1. TiVGe [I4/mmm], -0.5% uniaxial strain along [100]: HSEsol DOS near EF (about ±0.2 eV) 0.397 states/eV per atom, strain-induced change in total energy 0.023 meV atom⁻¹, applied uniaxial stress (σ > 0 for tension) 0.083 GPa
2. GaNbO4 [F-43m]: r2SCAN+D3(BJ) (remark: without LO-TO splitting) highest Γ-point phonon frequency 1036 1/cm
3. MgZnO2 [C222]: HSE06+BSE real part of the complex refractive index at 589 nm with excitonic effects 1.935
4. Au₂SiS₃ [Cmc2₁]: MACE-MPA-0 (machine-learned potential) E_f -0.32 eV atom⁻¹